First-principles data

3C-carborundum (F-43m), Te_C center / r2SCAN with HSE06 band edges (remark: an unsure finite-size correction; such peaks were too low in GaN) / photoluminescence peak energy for radiative recombination of a valence-band hole with the defect in charge state +1: 1.79 eV
pristine Si0.5Ge0.5(100) in the p(2×2) asymmetric-dimer configuration, one impact of a neutral 25 eV Ar atom, perpendicular impact on a slab at 0 K, lateral offsets of 0.68 Å from Ge lying 4.4 Å below the uppermost host atom and 1.25 Å from Si lying 5.8 Å below it, depth negative above that atom / r2SCAN molecular dynamics (remark: one trajectory, not a mean) / kinetic energy of the substrate at t = 38.1 fs: 0.64 eV / kinetic energy of the substrate at t = 45.3 fs: 1.11 eV / kinetic energy of the substrate at t = 54.7 fs: 5.47 eV / kinetic energy of the substrate at t = 94 fs: 13.89 eV / kinetic energy of the substrate at t = 215.2 fs: 6.90 eV / kinetic energy of the substrate at t = 359.2 fs: 4.15 eV
isolated Co⁰–Kr⁰ atom pair, lowest potential curve found, separated-atom asymptote set to zero / scalar-relativistic MP2 (remark: not checked against measurements) / energy relative to the separated atoms at R = 2 Å: 1.322 eV / energy relative to the separated atoms at R = 2.4 Å: 0.249 eV / energy relative to the separated atoms at R = 2.6 Å: 0.123 eV / energy relative to the separated atoms at R = 2.8 Å: 0.063 eV
gaseous BF3(NH3), name: amminetrifluoroboron / ωB97X-D3(BJ) / q_Hirshfeld(B): 0.24 e / Hirshfeld (stockholder) charge of each F atom: -0.22 e / ammine ligand charge (Hirshfeld): 0.42 e
indium zinc oxide (amorphous, 1 In per 1 Zn), Zn atom (neighbours O at 1.96, 1.98 and 2.15 Å; H at 1.61 Å; nearest metal Zn at 2.89 Å; 1.61 Å from the defect) at an O vacancy holding two H (charge 0; as two H on metals; the missing O was bonded to 2 In and 1 Zn; nearest metals Zn at 1.9 Å, In at 2.0 Å, In at 2.1 Å, In at 3.1 Å and In at 3.4 Å) / r2SCAN ΔSCF (remark: not checked against measurements; a learned potential made the glass; includes a lasting rearrangement of the glass) / XPS chemical shift ΔEb of the Zn 2p level relative to its mean in the defect-free film: 0.34 eV
an adatom of Sn on free-standing monolayer GaS / r2SCAN+rVV10+SOC (remark: such values missed their lab check) / transition level ε(0/-) measured from the VBM: 2.58 eV / transition level ε(0/-) measured down from the CBM: 0.22 eV / charge-state transition energy E(0/-1) on the absolute vacuum scale: -3.91 eV
Ru(0001), with a quarter layer of O in hcp hollows (2×2), surface O atom (bonded to H and 2 Ru; donating an H bond to O; 0.5 Å above the adsorbate-free surface's top heavy atom) beside reacted MeSO3H (split into CH3O3S (on Ru) and H (on O)), coverage 0.99 per nm² / PBEsol ΔSCF on r2SCAN+rVV10 geometries (remark: its lab check passed, but had no case like this; other products may be lower) / binding energy Eb of the oxygen 1s level with respect to the Fermi energy after calibration to one experimental line: 530.80 eV
thermal ALD of CoAl on Al/Co-terminated CoAl(110) from Co(iPr-dad)2, then Al(CH3)3, doses: 10 Pa for 2 s then 100 Pa for 10 s, with 5 s purges, iPr-dad: 1,4-diisopropyl-1,4-diazabutadiene / a mean-field microkinetic model on r2SCAN+rVV10//rev-vdW-DF2 (worse than guessing on published processes) (remark: this model missed its lab check; the model has no sink for the precursor's carbon, so any that stays limits growth; the slab's lower magnetic state isn't used; no growth of CoAl, with solid C favoured; that may be false, as this functional puts deposition too far uphill) / net per-cycle Al growth at 400 °C: 0.00 atoms/nm² / net per-cycle Co growth at 400 °C: 0.00 atoms/nm²
Cu2O(100) with 5.6 bridging OH per nm² (a model of copper's native oxide), reaction [C5H7O2]* + HfCl4 → Cl* + [C5H7O2]HfCl3* at a full inhibitor layer of acetylacetone (enol) (bound by Hacac + OH* → C5H7O2* + H2O; 2.8 per nm²), 1.43 nm² cell, gas at 10 Pa / transition-state theory on HSE06-D3(BJ)//r2SCAN+rVV10 (remark: not checked against measurements; from a constrained structure, not a true saddle; with estimated vibrations) / Arrhenius Ea of the reaction from the adsorbed state at 250 °C: 0.39 eV / base-10 logarithm of the unimolecular rate constant from the adsorbed state in s⁻¹ at 250 °C: 8.2 / log10 of the forward turnover frequency in s⁻¹ at 250 °C, neglecting the reverse reaction: -1.1
amorphous Si36N22C28H54 (SiCN:H, [H] = 39 at.%), reaction Si-H + NH3 → Si-NH2 + H2 of one molecule with one Si-H bond, at one 1.49 Å bond picked as typical, with the attacked Si bonded to 1 H and 3 C, and the leaving H to 1 Si, in the product / r2SCAN+rVV10 (remark: the glass is a bond-switching model) / internuclear distance r between the attacked silicon and the nitrogen of the attacking molecule: 1.73 Å
short-circuited metal-insulator-metal stack (metal: Al(111), insulator: wurtzite Al0.67Sc0.33N(0001)), 8 cation planes thick, ordered alloy with zigzag chains of the rarer cation, fcc Al strained to fit the film, abrupt single-domain model, with 1/3 N removed for each outermost cation at its top interface, polarized toward the top interface / PBEsol on r2SCAN+rVV10 geometries (remark: not checked against measurements; an electrode reconstructed) / internal electric field along the film normal (positive along the polarization): -1.9 MV/cm
Al-terminated θ-CuAl2(110) with 8.0 O atoms per nm², deposited at random and annealed, mean of 2 samples, cut with its top layer 1.35 Å above the next (Al) layer, termination variant 1, 163 Å² surface cell / PBEsol + Boltzmann transport (remark: the same calculation in r2SCAN missed its lab check on pure metals) / complement of the specularity parameter, 1 - p (0 for specular scattering): 0.750 / direction-averaged (ρ − ρ_bulk)·d per surface of a thick film: 9.36 μΩ cm nm / thickness-normalised excess resistivity Δρ·d for one surface of a thick film, current in the [001] direction: 9.27 μΩ cm nm / thickness-normalised excess resistivity Δρ·d for one surface of a thick film, current in the [1-10] direction: 9.43 μΩ cm nm